First-principles data

ordered NbSn₁.₅Ge₀.₅ (Fdd2), uniaxial strain ε = +2.4% along [001]
functional: r²SCAN
maximum first-shell bond length around germanium: 2.874 angstrom
mean transverse strain ε_trans: -0.858 %